[optB88-vdW//rev-vdW-DF2] Al(N(CH3)3) adsorbed on Ru(0001) (remark: the same calculation in rev-vdW-DF2 missed its lab check): formation energy relative to Al(s), CH4(g), NH3(g) and H2(g) = 0.09 eV
[r²SCAN] a vacancy of Ru in amorphous Ru80P20, mean over sites (remark: not checked against measurements; a learned potential made the glass; sites were chosen for an easy hop of the host's atom): E_form with bulk Ru as the reference = 1.44 eV
[r²SCAN] silicon vacancy near the interface between SiO2 and Si(001) in model 3, Si region, 3.3 Å from interface no. 2, 4 Si in the site's first coordination shell, εF at the Si valence band top, atoms exchanged with elemental Si (remark: one site in one model; the defect moves or rebonds away from this site; a nearby site is lower; not checked against measurements): defect formation energy in charge state +1 = 3.44 eV
[RPBE//rev-vdW-DF2] Ta(HF)(NH)F4(ads) on nitrogen-terminated ε-TaN(10-11) (remark: the same calculation in rev-vdW-DF2 missed its lab check; a bond is so stretched that an adsorbate may be little more than its pieces; some starts fell apart, so it may be short-lived): formation energy relative to Ta(s), HF(g), NH3(g) and H2(g) = -7.00 eV